When the gas-phase dissociative ionization e⁻ + Si(O)H(OH) → SiO(OH)⁺ + H + 2 e⁻ is calculated with B2GP-PLYP-D3(BJ)//ωB97X-D3(BJ) (remark: not checked against measurements), the thermochemical reaction threshold ΔE(0 K) is 12.76 eV.
We ran ωB97M-V//ωB97X-D3(BJ) on the gas-phase dissociation Zr(vinyl)(OMe)3 → Zr(OMe)3 + C2H3 (remark: not checked against measurements) and found that its bond dissociation energy at 0 K is 3.44 eV.
When an unsupported (101) thin film of polar orthorhombic HfO$_{2}$ (space group Pmn21) with a thickness of 6 metal-atom layers (indexed using lattice constants 3.4 × 5.1 × 3.8 Å, F⁻ addition at the (+) surface and O-to-F exchange at the (−) surface, 1 of each per lateral cell of 26 Å²) is calculated with r2SCAN+rVV10 (remark: the same calculation in HSE06 missed its lab check; it may have no barrier to the lower form; only metastable; the k-mesh can miss a band edge), the ionisation potential from the bulk valence band maximum at the positively polarised face is 7.23 eV and the depth of the bulk valence band maximum below the vacuum level of the negative polar face is 7.20 eV.
We ran r2SCAN+rVV10 on a shorted capacitor of wurtzite ZnO (0001) between Pd(111) electrodes (8 cation planes thick, fcc Pd strained to fit the film, abrupt single-domain model, at the interface that the polarization points toward) (remark: not checked against measurements) and found that its distance along the interface normal from the film's last cations to the 1st electrode layer is 2.27 Å, its out-of-plane buckling of the electrode's atomic layer adjacent to the film is 0.09 Å, its Bader charge summed over the near half of the electrode, per interface area is -1.96 e/nm², its average net Bader charge of the outermost O in the film is -1.23 e and its maximum height of the film's O atoms above its outermost cation plane is -0.69 Å.
When the surface step CH$_{3}$NC(CH$_{3}$)N(ads) → CH$_{3}$CNCH$_{3}$(ads) + N(ads) on CsCl-structured RuSi(110) with mixed Ru/Si termination is calculated with rev-vdW-DF2 (remark: not checked against measurements), the energy change of the surface reaction, each species adsorbed on its own is 0.21 eV.
We ran scalar-relativistic r2SCAN on an isolated pair of neutral He and Ta atoms (lowest electronic state found, classical scattering by the repulsive part of the potential, by centre-of-mass energy) (remark: not checked against measurements) and found that its diffusion cross section at 100 eV is 1.73 Å², its diffusion cross section at 300 eV is 0.896 Å², its diffusion cross section at 1000 eV is 0.385 Å² and its diffusion cross section at 3000 eV is 0.155 Å².
When BH$_{2}$OC(CH$_{3}$)(CHC(CH$_{3}$)(O)) on the (0001) surface of ruthenium is calculated with RPBE//rev-vdW-DF2 (remark: the same calculation in rev-vdW-DF2 missed its lab check), the adsorption energy (negative values indicate binding) is -0.55 eV and the formation energy referenced to gas-phase BH$_{3}$, H$_{2}$O, CH$_{4}$ and H$_{2}$ is 4.10 eV.
When the dissociation of adsorbed CH$_{3}$CHCH$_{2}$ into adsorbed CH$_{3}$CHCH and H on the Hf/N-terminated HfN(100) surface is calculated with harmonic transition-state theory on optB88-vdW//rev-vdW-DF2 (remark: the same calculation in rev-vdW-DF2 missed its lab check on barriers; the program warned about an electronic state), the log10(k$_{f}$/s⁻¹) at 200 °C is 4.0, the log10(k$_{f}$/s⁻¹) at 300 °C is 5.7, the log10(k$_{f}$/s⁻¹) at 400 °C is 6.9, the log10(k$_{rev}$/s⁻¹) at 300 °C, per site at unit coverages is 5.0 and the log10 of the reactive uptake coefficient per gas-surface collision at T = 300 °C is -1.7.
When amorphous-phase Ni$_{50}$Ta$_{50}$ (nspin = 1) is calculated with PBEsol on rescaled r2SCAN cells (remark: not checked against measurements; a learned potential made the glass), the mass density (ρ$_{m}$) is 14.09 g/cc.
When the third intermediate in the aqueous cleavage of the Si-Sn bond of SiH2(OH)-SnH3 (a cluster model of SiGeSn) by HF (3 further explicit waters, etchant at 1 mol/L, associative path; at this point: with the bond broken and a new group on the center) is calculated with ωB97M-V/SMD//B3LYP-D4, the partial charge on the central Si from IAO population analysis is 1.45 e, the IAO charge q(Sn) of the leaving atom is -0.03 e and the Wiberg bond order of the new Si–F bond is 0.59.
When the reaction N-SiH(NMe2)2* + NH2 → N-Si(NMe2)2* + NH3 (hydrogen abstraction by a radical; following N-H* + SiH(NMe2)3 → N-SiH(NMe2)2* + HNMe2; the grafted Si is bonded to one NH of the surface) on β-Si3N4(0001) with 6.0 NH2 and 6.0 NH per nm² (1.50 nm² cell) is calculated with rev-vdW-DF2//r2SCAN+rVV10 (remark: not checked against measurements; no other adsorption site was searched), the pre-reaction adsorption energy (negative = energetically favorable) is -0.34 eV.
We ran HSE06+D3(BJ) on an O vacancy near the interface of amorphous HfO$_{2}$ on single-layer WS$_{2}$ (site with bonds to 3 Hf in the amorphous HfO$_{2}$ layer, 4.2 Å from interface 1, E$_{F}$ at the top of the monolayer WS$_{2}$ valence band, with respect to O$_{2}$ molecules) (remark: one site in one model; not checked against measurements) and found that its ΔH$_{f}$ (q = +1) is 3.94 eV and its ΔH$_{f}$ (q = 0) is 6.21 eV.
When Zr on Si's site in diamond cubic Si [Fd-3m] is calculated with DFT-r2SCAN, the N$_{unpaired}$ (q = +2) is 0.0, the N$_{unpaired}$ (q = +1) is 1, the N$_{unpaired}$ (q = 0) is 0.0 and the local magnetic moment on the Zr atom in charge state +1, within its PAW sphere is 0.27 Bohr magnetons.
When a single Ru adatom on bare TiN(100) is calculated with rev-vdW-DF2 (remark: the same calculation in r2SCAN+rVV10 missed its lab check on barriers), the E$_{a}$ for hopping along the fast-diffusion direction is 0.317 eV.
We ran r2SCAN+rVV10 on an I atom (bonded to Al of the surface) of reacted HfI4 (split into HfI3 (on Al and O) and I (on Al)) on clean α-Al$_{2}$O$_{3}$(0001) (surface concentration Γ = 0.73 nm⁻²) (remark: other products may be lower) and found that its I(adsorbate)-Al(surface) bond distance is 2.55 Å and its vertical offset Δz from the highest non-H atom of the pre-adsorption surface is 3.0 Å.
We ran DFT-HSE06 on the Σ83 (119)[1-10] symmetric tilt grain boundary in diamond-cubic C (remark: from thin grains and few k-points, so it can be tenths of an eV off; a lower structure may exist) and found that its calculated band-gap energy is 5.52 eV, its highest occupied state energy referenced to the bulk valence-band maximum is -0.33 eV and its lowest empty level relative to the bulk CBM is -0.16 eV.
When monoclinic (P21/c) ZrO2 with Pr on 6.25% of the cation sites and compensating vacancies on 1.56% of the O sites (stress-free, one quasi-random Zr30Pr2O63 cell) is calculated with DFT-PBEsol (remark: not checked against measurements; 4f levels left out), the calculated band gap E$_{g}$ (counting any defect levels) is 3.4 eV.
We ran DFT-r2SCAN on an O atom (neighbours Zn at 1.92 Å (which has 5 O), In at 2.04 Å (6 O), In at 2.09 Å (6 O); 3.72 Å from the defect) at interstitial H (charge -1; as H on metal; nearest metals Zn at 1.7 Å, Zn at 1.8 Å, In at 2.6 Å, In at 2.9 Å and Ga at 3.0 Å) in amorphous In-Ga-Zn-O (In:Ga:Zn = 5:1:6) (remark: not checked against measurements; a learned potential made the glass; usually not the lowest form at this charge; without the cell's charged background, about 0.2 eV higher per unit of positive charge; with the core hole its sign may differ) and found that its O 1s binding energy shift without final-state effects, relative to the O average in the defect-free film is -0.33 eV and its defect-induced initial-state shift in the O 1s binding energy of the same atom is -0.48 eV.
We ran rev-vdW-DF2 on a single C-for-Cu substitution 1.0 Å under the terminating Al plane of θ-CuAl$_{2}$(001) (C moves off-site on relaxation) (remark: this method missed its lab check on pure metals) and found that its substitution energy of C for Cu (C referenced to gas-phase CH$_{4}$ minus 2 H$_{2}$, Cu to solid Cu) is 2.48 eV and its seg. energy (ref. like site at depth 3.5 Å, negative favors this site) is -0.94 eV.
When MoCl5 adsorbed on a full inhibitor layer of butanethiol (bound by BuSH → C4H9S* + ½ H2; 5.9 per nm²) on bare Mo(110) slab (1.54 nm² periodic slab, gas held at 10 Pa) is calculated with transition-state theory on r2SCAN+rVV10 (remark: not checked against measurements; each molecule is taken to wait as the bound ion; it binds more strongly between the inhibitors; the adsorbed precursor is ionized, so this holds only at about one per cell; with estimated vibrations), the log10 θ$_{eq}$ of the intact molecule at 400 °C, neglecting reactions is -0.8.
We ran HSE06-D3(BJ)//r2SCAN+rVV10 on the reaction H* + H* → H2(g) (recombinative desorption) at neighbouring atoms of two dimers in one row (Ge-H and Ge-H) on otherwise adsorbate-free Si$_{0.75}$Ge$_{0.25}$(001) 2×1 surface, epitaxially strained to Si (−1.0%) (surface supercell of 2.36 nm²) (remark: r2SCAN+rVV10 missed its lab check on barriers; one random arrangement of the alloy) and found that its E$_{a}$ is 1.50 eV and its E$_{b}$,rev referenced to the adsorbed products is 0.65 eV.
When an O atom (bonded to 3 Ga; 2.95 Å from the defect) at an O vacancy (charge 0; the missing O was bonded to 1 Ga and 3 Zn; nearest metals Zn at 1.4 Å, Ga at 1.6 Å, Zn at 2.0 Å, Zn at 2.0 Å and Ga at 3.1 Å) in amorphous In-Ga-Zn-O (In:Ga:Zn = 1:3:2) is calculated with HSE06 on r2SCAN geometries (remark: such values missed their lab check; a learned potential made the glass), the nuclear quadrupole coupling constant C_Q of ¹⁷O is 4.64 MHz.
We ran scalar-relativistic r2SCAN on a neutral Be atom interacting with a neutral Pt atom in vacuum (lowest-lying state found, unrestricted orbitals) and found that its N↑ − N↓ at 0.45 Å separation is 0.00, its N↑ − N↓ at 0.5 Å separation is 0.00, its N↑ − N↓ at 0.6 Å separation is 0.00, its N↑ − N↓ at 0.7 Å separation is 0.00, its N↑ − N↓ at 0.8 Å separation is 0.00 and its N↑ − N↓ at 0.9 Å separation is 0.00.
When gaseous MnI2 (name: manganese diiodide) is calculated with B2GP-PLYP-D3(BJ)//ωB97X-D3(BJ) (remark: not checked against measurements), the AIE is 9.46 eV.